Computed values

Q: What does CCSD(T)//ωB97X-D3(BJ) give for dissociative electron attachment to gas-phase MoFCl₂ yielding F⁻ and MoCl₂ (remark: not checked against measurements)?
A: The Eth (thermochemical, 0 K) is 1.86 eV.

Q: What does B2GP-PLYP-D3(BJ)//ωB97X-D3(BJ) give for the gas-phase dissociative electron attachment e⁻ + ZrCp(NMe2)3 → ZrCp(NMe2)2 + NMe2⁻ (remark: not checked against measurements)?
A: The Eth (thermochemical, 0 K) is 3.21 eV.

Q: What does r2SCAN-D4//ωB97X-D3(BJ) give for the gas-phase dissociative electron attachment e⁻ + ZrCl3(StBu) → ZrCl3⁻ + StBu (remark: not checked against measurements; a ground state's spin is unsure)?
A: The Eth (thermochemical, 0 K) is 2.33 eV.

Task: estimate the PBE0-D3(BJ)//ωB97X-D3(BJ) result for the gas-phase dissociative electron attachment e⁻ + Hf(MeCp)2(OMe) → Hf(MeCp)2⁻ + OCH3 (remark: not checked against measurements).
Answer: Eth (thermochemical, 0 K) 4.58 eV

Task: estimate the r2SCAN-D4//ωB97X-D3(BJ) result for the gas-phase dissociative ionization e⁻ + n-Si4H10 → Si2H5⁺ + Si2H5 + 2 e⁻ (parent molecule: tetrasilane) (remark: not checked against measurements).
Answer: Eth (thermochemical, 0 K) 10.77 eV

Q: What does B2GP-PLYP-D3(BJ)//ωB97X-D3(BJ) give for the gas-phase dissociative electron attachment e⁻ + Nb(NtBu)(NEt2)3 → Nb(NtBu)(NEt2)2⁻ + NEt2 (remark: not checked against measurements)?
A: The Eth (thermochemical, 0 K) is 3.35 eV.

Task: estimate the r2SCAN-D4//ωB97X-D3(BJ) result for the gas-phase electron-impact dissociative ionization Ir(CO)₄ + e⁻ → CO⁺ + Ir(CO)₃ + 2e⁻ (remark: not checked against measurements).
Answer: Eth (thermochemical, 0 K) 15.47 eV

Q: What does r2SCAN-D4//ωB97X-D3(BJ) give for the gas-phase ion-pair formation e⁻ + VMe3 → VMe2⁺ (rearranged) + CH3⁻ + e⁻ (remark: not checked against measurements)?
A: The Eth (thermochemical, 0 K) is 9.06 eV.

Task: estimate the r2SCAN-D4//ωB97X-D3(BJ) result for the gas-phase ion-pair formation e⁻ + MoCp2Cl2 → MoCpCl2⁺ + Cp⁻ + e⁻ (remark: not checked against measurements).
Answer: Eth (thermochemical, 0 K) 7.76 eV

Task: estimate the PBE0-D3(BJ)//ωB97X-D3(BJ) result for the gas-phase dissociative ionization e⁻ + Zr(MeCp)Me → ZrMe⁺ + MeCp + 2 e⁻ (remark: not checked against measurements).
Answer: Eth (thermochemical, 0 K) 10.64 eV

Task: estimate the B2GP-PLYP-D3(BJ)//ωB97X-D3(BJ) result for e + SnHI₃ → H + SnI₃+ + 2e (dissociative ionization, gas phase) (remark: not checked against measurements).
Answer: Eth (thermochemical, 0 K) 10.18 eV

Task: estimate the ωB97M-V//ωB97X-D3(BJ) result for the gas-phase ion-pair formation e⁻ + Sn(O)Me → SnMe⁺ + O⁻ + e⁻ (remark: not checked against measurements).
Answer: Eth (thermochemical, 0 K) 8.86 eV

Q: What does PBE0-D3(BJ)//ωB97X-D3(BJ) give for the gas-phase ion-pair formation e⁻ + PdCp(OH) → PdCp⁺ + OH⁻ + e⁻ (remark: not checked against measurements; a ground state's spin is unsure)?
A: The Eth (thermochemical, 0 K) is 7.95 eV.

Task: estimate the r2SCAN-D4//ωB97X-D3(BJ) result for the gas-phase dissociative ionization e⁻ + Ru(allyl)I(CO)3 → Ru(allyl)I(CO)2 + CO⁺ + 2 e⁻ (remark: not checked against measurements).
Answer: Eth (thermochemical, 0 K) 15.33 eV

Q: What does r2SCAN-D4//ωB97X-D3(BJ) give for the gas-phase dissociative electron attachment e⁻ + SiH3(CH2Ph) → SiH2(CH2Ph) + H⁻ (remark: not checked against measurements)?
A: The Eth (thermochemical, 0 K) is 3.03 eV.

Task: estimate the r2SCAN-D4//ωB97X-D3(BJ) result for the gas-phase dissociative ionization e⁻ + EtOH → OEt + H⁺ + 2 e⁻ (parent molecule: ethanol) (remark: a structure keeps a stray imaginary mode).
Answer: Eth (thermochemical, 0 K) 17.73 eV